Simulation summary

HSE06 run on FeSeO₃F (P2₁/c), neutral Se vacancy, 48 atoms per supercell (remark: not the ground state; doubtful) finished: calculated widest gap near the Fermi level = 0.852 eV
vdW-DF run on NbIr, (001)-oriented slab, ca. 10 Å thick, outermost niobium exchanged for hafnium finished: density of states within about 0.2 eV of the Fermi level = 0.791 states/eV per atom
optB88-vdW run on (0 0 1)-oriented LiBa₂AlS₄ surface (P2₁/m), film thickness 15.6 Å (remark: doubtful: it includes the strain energy of another functional's geometry) finished: surface energy = 0.71 J/m2
r2SCAN run on Ti₃Pt (Pm3̄n), Lu incorporated on the Pt sublattice, sublattice concentration 1/8 finished: substitution energy = 4.48 eV
MACE-MPA-0 (machine-learned potential) run on Cu₂Pd₃O₈ (Imm2) finished: highest zone-centre vibration of the computed cell = 569.7 cm⁻¹
MS-PBEl run on diindium pentatelluride(II), 2D slab, layer count 3 finished: electron affinity = 4.07 eV
vdW-DF-cx run on KOsOBr₄ (C2/m), 2D slab, layer count 2 (remark: doubtful) finished: net moment = 0.00 μB/atom
PBEsol run on Mg₄Pt₂AgPd₅ (C2/m) finished: volume = 15.4 Å³/atom
LDA run on (1 1 0)-oriented Ir₂CoPt surface (P4mm), film thickness 7.6 Å (remark: doubtful) finished: net moment = 0.36 μB/atom
r2SCAN run on Ge₂SiC (Pm) finished: lattice constant a = 6.260 Å, lattice constant b = 3.536 Å, lattice constant c = 8.654 Å
PBEsol run on CrIr₂Rh (Ama2), Pd incorporated on the Rh sublattice, sublattice concentration 1/8 finished: substitution energy = 0.61 eV
LDA run on (0 0 1)-oriented CrB-type strontium monogermanide surface, film thickness 14.5 Å (remark: doubtful) finished: work function = 3.06 eV
PBEsol run on Zr₈Sn, (110)-oriented slab, roughly 14 Å in thickness, a {100} face of the cubic parent, outermost zirconium substituted with titanium finished: mean distance to the nearest neighbour = 2.941 Å, height between the outermost atoms = 10.66 Å, distance from a replaced site to the nearest atom of the rest of the film = 2.847 Å
HSE06 run on HgGa4P4Se (Cm) finished: calculated widest gap near the Fermi level = 1.655 eV, calculated gap between filled and empty levels = 1.655 eV
HSE06 run on TaNi2Al5 (I4/mmm), (100) surface, 9.8 Å film finished: calculated band gap = 0.00 eV
PBEsol run on ordered Hf₀.₅Ti₀.₅N (P6₃/mmc) finished: elastic constant C33 = 551.2 GPa, elastic constant C44 = 178.2 GPa, Poisson's ratio (Hill average) = 0.221, longitudinal speed of sound in a polycrystal = 7.197 km/s, transverse speed of sound in a polycrystal = 4.306 km/s, elastic Debye temperature = 648.7 K
LDA run on Te₄O₉ (R3̄), I incorporated on the Te sublattice (6-fold site), sublattice concentration 1/8 (remark: doubtful) finished: net spin moment of the cell = 0.462 μB, largest spin moment on one atom = 0.058 μB
vdW-DF3-opt1 run on PdTeI₂, S incorporated on the I sublattice (2-fold site) in a sheet, 25% S doping (remark: doubtful) finished: work function = 6.15 eV
r2SCAN run on L12 Pt₃In (Pm3̄m), Bi incorporated on the Pt sublattice, 16.7% Bi doping finished: density of states within about 0.4 eV of the Fermi level = 0.418 states/eV per atom
r2SCAN run on Al5As3Sb2 (R3m), neutral Al-on-Sb antisite (site 2 of 2), 40-atom cell, from the pure elements (remark: doubtful) finished: defect formation energy = 2.31 eV
r2SCAN run on ordered Mg₀.₆₂₅Zn₀.₃₇₅O (F222), neutral Mg vacancy (site 1 of 3), 32 atoms per supercell finished: calculated widest gap near the Fermi level = 3.319 eV, calculated gap between filled and empty levels = 0.000 eV
r2SCAN run on (0001)-oriented NbNi₃ surface (P6₃/mmc), film thickness 8.5 Å finished: work function = 4.86 eV
WC run on Sc3RuAg2 (P4/mmm), neutral Sc vacancy (14-fold site), 24-atom cell finished: density of states within about 0.4 eV of the Fermi level = 0.643 states/eV per atom
SevenNet-0 (machine-learned potential) run on La₄Zn₈In₃Ga (Fmm2) finished: energy of formation = -0.42 eV/atom
PET-MAD-S 1.6 (machine-learned potential) run on SrTeF6 (C2/m) finished: energy of formation = -2.90 eV/atom
HSE06 run on La2CoPtGe4 (Amm2), (110) surface, 4.6 Å film finished: calculated band gap = 0.00 eV
rVV10 run on CuBi (Pmma), 2D slab, layer count 2 (remark: doubtful) finished: work function = 4.02 eV
r2SCAN run on NiTa2O6 (P42/mnm), Al substituting for Ni, 1 in 4 finished: net spin moment of the cell = 5 μB, largest spin moment on one atom = 1.556 μB
PBEsol run on Sr₂AuSb (Fm3̄m), neutral Au vacancy, 32 atoms per supercell (remark: doubtful) finished: net spin moment of the cell = 0.345 μB, largest spin moment on one atom = 0.011 μB
HSE06 run on PbSnSSe (Cm), (010) surface, 10.6 Å film finished: calculated band gap = 1.36 eV
N12 run on NbAgIn2 (P4/mmm), Cu substituting for Ag, 1 in 8 (remark: doubtful: it includes the strain energy of another functional's geometry) finished: substitution energy = 0.01 eV
r2SCAN run on (1 1 0)-oriented Y₅SbBi₄ surface (I4/m), film thickness 13.9 Å finished: surface energy = 0.83 J/m2